First-principles data

With r2SCAN, we obtain for Zr2IrAl3 (P63/mmc) a partial DOS of Zr 4d states at EF per eV and Zr atom of 0.89, a partial DOS of Ir 5d states at EF per eV and Ir atom of 0.58 and a partial DOS of Al 3p states at EF per eV and Al atom of 0.18.